First-principles data

Calculations on the band of the O-H stretch of OH bonded to two Hf (3 modes per cell) at the reacting site before the step O-H* + O-Hf(OH)3* → (O)2Hf(OH)2* + H2O (earlier: HfCl4 binds at O-H and loses Cl as HCl, then H2O replaces the grafted group's Cl with OH, releasing HCl (three times)) on hydroxylated monoclinic HfO$_2$($\bar{1}$11) with terminal and bridging OH densities of 2.3 and 2.3 nm⁻² respectively (simulation cell of 1.3 nm²) with r2SCAN+rVV10 (remark: such values missed their lab check in r2SCAN+rVV10) yield a harmonic wavenumber of the band's lowest mode of 3728 cm-1, a harmonic wavenumber of the band's highest mode of 3777 cm-1 and a harmonic wavenumber (as seen by a field normal to the surface) of 3777 cm-1. With optB88-vdW//rev-vdW-DF2, we obtain for the reaction N2O* → NO* + N* on Mo(110) precovered with 1.8 CH2CHCHCH2 per nm² (1.12 nm² cell) (remark: the same calculation in rev-vdW-DF2 missed its lab check on clean surfaces' barriers; the layer rearranges into a higher form than its reference, and a lower one may exist; an adsorbed state may be short-lived; it may split as it lands; the layer has a lower arrangement that the search missed) an activation barrier from the adsorbed reactant of 0.42 eV. With ωB97M-V/SMD//B3LYP-D4, we obtain for the solution-phase (water) oxidation of the Si-C bond of Si(OH)$_2$F-CH$_3$, a low-k organosilicate cluster model, by HO$_2$⁻ (multistep oxidation in 1 M etchant with 3 extra explicit solvent waters) (remark: this method missed its lab check; probably too high, as this functional overestimates saddles with a long O-O bond) a Gibbs energy barrier at 25 °C (largest rise from the reactants or any minimum reached first) of 127.5 kJ/mol, a log10 of the Eyring rate per bond in s⁻¹ (25 °C, 1 mol/L of etchant) of -9.5 and a log10 of the second-order Eyring rate constant per bond in L mol⁻¹ s⁻¹ (25 °C, dilute limit) of -6.8. Calculations on an In atom (bonded to 6 O; to 5 O without the defect; 3.90 Å from the defect) at an O vacancy with one H 3.3 Å away (charge -1; as H on metal; the missing O was bonded to 1 In and 2 Ga; the metals nearest to the vacant site are In at 1.5 Å, Ga at 1.7 Å, Ga at 2.7 Å, Ga at 3.5 Å and In at 3.7 Å) in amorphous In-Ga mixed oxide with a molar In-to-Ga ratio of 1:1 with DFT (r2SCAN) (remark: not checked against measurements; a learned potential made the glass; metals trap two of the electrons, and in HSE06 such forms are almost never as stable as charge +1; without the cell's charged background, about 0.2 eV higher per unit of positive charge; with the core hole its sign may differ) yield an initial-state In 1s binding-energy shift (relative to its element's mean in the defect-free film) of -0.35 eV and an initial-state In 1s binding-energy shift (relative to the same atom without the defect) of -0.16 eV. Calculations on NaCl-type MgO with 4 Be substituted for Mg per 16 formula units ((001) thin film clamped to the NbN substrate lattice, modeled by one SQS in space group P1) with DFT (LDA) (remark: not checked against measurements; the rock-salt cell is far from its ideal form) yield a mean in-plane stress (positive if tensile) of 0.6 GPa. Calculations on niobium incorporated on the indium sublattice in cubic InP (F$\bar{4}$3m) (most favourable atomic arrangement for each defect charge) with hybrid DFT (HSE06) yield a change in formation energy at a hydrostatic volume change of -1.5% (charge +2, Fermi level at the valence band top) of 4 meV, a change in formation energy at a hydrostatic volume change of +1.5% (charge +2, Fermi level at the valence band top) of -4 meV, a change in formation energy at -2% biaxial strain in the (001) plane in the most favourable orientation (charge +2, Fermi level at the valence band top) of 134 meV, a change in formation energy at +2% biaxial strain in the (001) plane in the most favourable orientation (charge +2, Fermi level at the valence band top) of 234 meV, a change in formation energy at -1% strain under uniaxial stress along [110] in the most favourable orientation (charge +2, Fermi level at the valence band top) of 101 meV and a change in formation energy at +1% strain under uniaxial stress along [110] in the most favourable orientation (charge +2, Fermi level at the valence band top) of 61 meV. Calculations on O vacancy close to the Si(001)/SiO$_2$ interface (3.1 Å from interface 2 in a-SiO$_2$, coordinated by 2 Si) with DFT (r2SCAN) (remark: one site in one model; the carrier is trapped on other atoms nearby; its rebonding leaves an atom further out short of a bond; the defect moves or rebonds away from this site; not converged with the cell's size; the same calculation in HSE06 missed its lab check) yield an effective correlation energy U (charge +1) of -0.86 eV. Calculations on nitrogen incorporated on the carbon sublattice adjacent to oxygen incorporated on the carbon sublattice in 4H-SiC (P6$_3$mc) (at two h-type C lattice sites, spin moment 1 μB in the +2 charge state and 0 μB in the +1 charge state, the +1 state being metastable rather than the lowest-energy form) with DFT (r2SCAN) (remark: the pair isn't bound at some charges; from an extrapolated curve; such barriers missed their lab check, and real ones can be far lower) yield a classical capture barrier from the configuration-coordinate curves (hole capture at charge +1) of 0.02 eV. With PBEsol ΔSCF on r2SCAN+rVV10 geometries, we obtain for a Sn atom (in C6H18N3Sn; bonded to 3 N) of the adsorbed product of the step Sn(NMe2)4 → Sn(NMe2)3* + NMe2* on pristine TiN(100) (coverage = 0.86/nm2) (remark: not checked against measurements; the product may have lower forms) a core-level Sn 3d5/2 binding-energy shift (relative to Sn bonded to 4 N in gaseous Sn(NMe2)4, after adding the adsorbate-free surface's work function) of -1.88 eV. With DFT (r2SCAN), we obtain for an O atom (bonded to 4 Zn at 1.88 to 2.01 Å) in amorphous In-Zn mixed oxide with a molar In-to-Zn ratio of 1:5 (non-defective cell, melt-quench realization 4) (remark: such values missed their lab check; a learned potential made the glass) a quadrupole coupling C_Q of ¹⁷O of 1.19 MHz and a field-gradient asymmetry η of 0.43. Calculations on an extra Cl atom in amorphous Ti42C17N41 (in one cell, at the highest saddle of the easiest endless path, with nearby atoms Ti 2.21, Ti 2.30, Ti 2.33, C 2.36 Å away) with DFT (r2SCAN) (remark: a learned potential made the glass) yield a Bader charge of Cl of -0.63 e, a rough partial volume of Cl of 25.4 Å³ and a largest displacement of a host atom (one of Ti) of 1.03 Å. With PW6B95-D3(BJ)//ωB97X-D3(BJ), we obtain for the gas-phase silylation Ru(C2H5)Cp(CO)2 + SiH2Cl2 → Ru(SiHCl2)Cp(CO)2 + C2H6 (remark: not checked against measurements; part of the path wasn't followed, so the barrier may be higher; a lower saddle may exist) an activation enthalpy at 298 K (from separated reactants, singlet path) of 153.7 kJ/mol. With LAK ΔSCF on r2SCAN geometries, we obtain for an O atom (bonded to 4 Hf at 2.09 to 2.21 Å; 2.6 Å from the defect's centre; 4.0 Å into the monoclinic HfO2(010) from the electrode's outer plane) at interstitial O (1.5 Å outside the electrode's outer plane) in a stack of Mo(110)-electrode/monoclinic HfO$_2$(010)/Mo(110)-electrode structure (remark: atoms' shifts narrowly missed their lab check; one small model of the interface) a core-level O 1s binding-energy shift (relative to the same atom without the defect) of -0.08 eV. With DD-r2SCAN, we obtain for sulfur incorporated on the oxygen sublattice adjacent to sodium at an interstitial site in low quartz (SiO$_2$) (most favourable atomic arrangement for each defect charge) (remark: depends on the cell's size; not checked against measurements) a relaxation volume (charge -1, Fermi level at the valence band top) of 43.9 Å³, a relaxation volume (charge -1, Fermi level at the conduction band bottom) of 23.2 Å³, a slope of the formation energy with tensile biaxial strain in the (001) plane (charge -1, Fermi level at the valence band top) of -159 meV/%, a slope of the formation energy with tensile strain under uniaxial stress along [100] (charge -1, Fermi level at the valence band top, minimum over orientations) of -108 meV/% and a slope of the formation energy with tensile strain under uniaxial stress along [100] (charge -1, Fermi level at the valence band top, maximum over orientations) of -33 meV/%. Calculations on a Ti atom (in C6H18N3Ti; bonded to 3 N, and to 2 N of the surface) of the adsorbed product of the step Ti(NMe2)4 → Ti(NMe2)3* + NMe2* on pristine AlN(10$\bar{1}$0) (coverage = 1.08/nm2) with r2SCAN ΔSCF on r2SCAN+rVV10 geometries (remark: not checked against measurements; the product may have lower forms; less sure for a transition metal in a compound) yield an initial-state part of the Ti 2p3/2 shift (relative to Ti bonded to 4 N in gaseous Ti(NMe2)4) of 2.37 eV. Calculations on calcium incorporated on the gallium sublattice in rhombohedral ZnInGaO$_4$ (R3m) with DD-RSH-CAM (remark: the carriers may be the host's own; a charge may not be stable; the host's gap may be too wide; this method missed its lab check) yield a transition level above valence band (+1/0) of 1.20 eV and a transition level below conduction band (+1/0) of 3.28 eV. With r2SCAN molecular dynamics, we obtain for one impact of a neutral 25 eV Br atom on Si(100)-(2×1) with Br-saturated dimers (1 Br on each dimer Si) (normal incidence, impact parameter 0.93 Å to Br (2.1 Å above the top) and 0.70 Å to Si (at the top), slab at 0 K, depths below the host's highest atom, negative above it) (remark: one trajectory, not a mean) a gain in potential energy (at 1.2 fs) of -0.22 eV, a gain in potential energy (at 9.2 fs) of -0.27 eV, a gain in potential energy (at 17.3 fs) of -0.26 eV, a gain in potential energy (at 25.4 fs) of 0.83 eV, a gain in potential energy (at 34.1 fs) of 7.28 eV and a gain in potential energy (at 37 fs) of 9.01 eV. With DFT (r2SCAN), we obtain for cobalt incorporated on the lanthanum sublattice in hexagonal La$_2$O$_3$ (M$_{tot}$ = 2 μ_B at q = -2, M$_{tot}$ = 1 μ_B at q = -3) (remark: it has rearranged away from the named sites; a real capture probably passes through an excited state; such barriers missed their lab check, and real ones can be far lower) a classical capture barrier from the configuration-coordinate curves (electron capture at charge -2) of 0.19 eV. With PBEsol + non-self-consistent spin-orbit coupling on rescaled r2SCAN geometries, we obtain for a suspended (110)-oriented film, 1.19 nm in thickness, of orthorhombic ZrSi$_2$ (Cmcm) (20-layer slab, Si-terminated on both sides, outermost Si–Si interlayer spacing 0.37 Å before relaxation) a density of states at the Fermi level of 0.291 states/(eV atom). Calculations on an O atom (bonded to 3 Ga; 2.78 Å from the defect) at an O vacancy (charge 0; the missing O was bonded to 2 Ga and 1 Zn; nearest metals Zn at 1.3 Å, Ga at 1.5 Å, Ga at 2.9 Å, Ga at 3.2 Å and Ga at 3.3 Å) in a-In–Ga–Zn–O with cation ratio In:Ga:Zn = 1:4:1 with DFT (r2SCAN) (remark: not checked against measurements; a learned potential made the glass; with the core hole its sign may differ) yield an initial-state O 1s binding-energy shift (relative to its element's mean in the defect-free film) of 0.32 eV and an initial-state O 1s binding-energy shift (relative to the same atom without the defect) of -0.26 eV. Calculations on erbium incorporated on the aluminum sublattice in cubic InAl$_3$As$_4$ (P$\bar{4}$3m) (ordered alloy, elemental reference states for all atomic chemical potentials) with rev-vdW-DF2 with HSE06 band edges (remark: the guest's 4f shell is frozen; not checked against measurements) yield a formation energy with Fermi level in mid gap of -0.08 eV and a most stable charge with Fermi level in mid gap of 0.00 e. With hybrid DFT (HSE06), we obtain for magnesium incorporated on the zirconium sublattice adjacent to niobium incorporated on the zirconium sublattice in baddeleyite (ZrO$_2$) (charge -2, spin 1/2, about C1 symmetry, nucleus: O with 1 Nb at 2.01 Å and 2 Zr at 2.09 to 2.14 Å, 2.01 Å from the atom with the most spin) a principal ¹⁷O hyperfine value (smallest in size) of -2.97 MHz, a principal ¹⁷O hyperfine value (middle in size) of 5.80 MHz, a principal ¹⁷O hyperfine value (largest in size) of 8.40 MHz and a core-polarization part of the isotropic ¹⁷O hyperfine coupling of 0.40 MHz. Calculations on an O atom (neighbours Ga at 1.87 Å (which has 4 O), Zn at 2.00 Å (4 O), Zn at 2.05 Å (4 O), Zn at 2.13 Å (4 O)) in amorphous Ga-Zn oxide (Ga:Zn = 1:2) (defect-free, quenched sample 7, 1 eV broadening, energy scale calibrated to ZnO's measured peak) with r2SCAN with a full core hole (remark: not checked against measurements; a learned potential made the glass) yield a peak cross-section of the O K-edge absorption (1st of 3 peaks) of 1.17 Mb, a peak cross-section of the O K-edge absorption (2nd of 3 peaks) of 0.85 Mb and a peak cross-section of the O K-edge absorption (3rd of 3 peaks) of 0.47 Mb. With DD-PBE0, we obtain for self-trapped holes (a peroxide at charge +2) in amorphous In-Ga-Zn oxide (In:Ga:Zn = 2:3:1) (on atoms within a few Å of an O site at the top of the valence band, originally bonded to Ga at 1.90 Å, Zn at 1.96 Å, In at 2.09 Å) (remark: a learned potential made the glass; not checked against measurements, and a related check on crystals missed; one site in one model) a transition level below conduction band (+2/0) of 2.02 eV and a transition level above valence band (+2/0) of 1.82 eV. With hybrid DFT (HSE06), we obtain for antimony incorporated on the selenium sublattice in cubic MgZn$_7$Se$_8$ (F$\bar{4}$3m) (ordered-alloy host, Wyckoff position 16e, coordinated by 4 Zn atoms (mean bond length 2.47 Å)) (remark: not checked against measurements) a lowest stable charge of -1 e. Calculations on vacancy-mediated zirconium diffusion in tetragonal Ti$_2$N (P4$_2$/mnm) (replacing titanium, with a titanium-site vacancy as its partner) with DFT (r2SCAN) (remark: this method missed its lab check) yield an activation energy of diffusion at a fixed vacancy concentration of 2.25 eV. With G0W0@ωB97X-D3(BJ)//ωB97X-D3(BJ), we obtain for gaseous IrCp(C2H4)2 (name: (cyclopentadienyl)bis(ethylene)iridium) (remark: not checked against measurements) a binding energy of occupied level 7 (counted from the highest, with levels of like energy grouped) of 10.6 eV, a binding energy of occupied level 8 (counted from the highest, with levels of like energy grouped) of 10.7 eV, a binding energy of occupied level 9 (counted from the highest, with levels of like energy grouped) of 11.9 eV, a binding energy of occupied level 10 (counted from the highest, with levels of like energy grouped) of 12.7 eV, a binding energy of occupied level 11 (counted from the highest, with levels of like energy grouped) of 13.4 eV and a binding energy of occupied level 12 (counted from the highest, with levels of like energy grouped) of 13.9 eV. With DFT-PBEsol, we obtain for Ti$_{48}$Al$_{12}$O$_{40}$ in amorphous form (amorphized by a melt-quench cycle) (remark: a learned potential made the glass) a shortest distance from Al to the nearest Al of 2.49 Å, a shortest distance from Al to the nearest O of 1.79 Å, a shortest distance from Al to the nearest Ti of 2.51 Å, a shortest distance from O to the nearest O of 2.37 Å, a shortest distance from O to the nearest Ti of 1.83 Å and a shortest distance from Ti to the nearest Ti of 2.54 Å. With RPBE ΔSCF on r2SCAN+rVV10 geometries, we obtain for a C atom (bonded to 3 H and Al) of intact adsorbed AlMe on bare Cu(111) (coverage 1.14 per nm²) (remark: not checked against measurements; the hole is probably overscreened in this small cell) a core-level C 1s binding-energy shift (relative to C bonded to 3 H and Al in gaseous AlMe, after adding the adsorbate-free surface's work function) of -0.96 eV. Calculations on tetragonal P42/nmc ZrO$_2$ with Er substituting 6.25% of the cation sites and charge-compensating vacancies on 1.56% of the O sites (epitaxial constraint: polar phase (001), biaxial strain +2%, orientation of lowest energy for this phase, 1 SQS, Zr$_{30}$Er$_2$O$_{63}$) with HSE06 on r2SCAN+rVV10 geometries (remark: not checked against measurements; the tetragonal cell is distorted, and is tetragonal only on average; 4f levels left out) yield a highest filled level relative to the polar Pca21 film's (aligned at the anions) of -0.07 eV and a lowest empty level relative to the polar Pca21 film's (aligned at the anions) of 0.70 eV. Calculations on NH$_4$⁺-assisted cleavage by F⁻ of the Si–O bond in a Si(OSiH$_3$)(OH)$_2$-OH cluster representing SiO$_2$ in water (extra explicit H2O: 3, etchant: 1 mol/L, preassociated, mechanism: associative) with PBE0-D3(BJ)/SMD//B3LYP-D4 (remark: this method missed its lab check) yield a Gibbs energy of the reactant complex relative to the separated reactants (25 °C) of 4.9 kJ/mol, a Gibbs energy of the first transition state relative to the separated reactants (Si-F forms, 25 °C) of 42.7 kJ/mol, a Gibbs energy of the first intermediate relative to the separated reactants (adduct, 25 °C) of 24.4 kJ/mol, a Gibbs energy of the second transition state relative to the separated reactants (2 H transfers, 25 °C) of 47.2 kJ/mol, a Gibbs energy of the second intermediate relative to the separated reactants (adduct, 25 °C) of 48.9 kJ/mol and a Gibbs energy of the third transition state relative to the separated reactants (Si-O breaks and H transfer, 25 °C) of 56.8 kJ/mol. Calculations on the aqueous cleavage of the Si-Sb bond of SiF3-SbH2 (a cluster model of antimony-doped silicon) by F⁻ (3 further explicit waters, etchant at 1 mol/L, associative path) with ωB97M-V/SMD//B3LYP-D4 (remark: this method missed its lab check; no saddle was found, so a constrained structure stands in for it) yield an electronic energy of the first transition state relative to the separated reactants (Si-F forms) of -25.2 kJ/mol.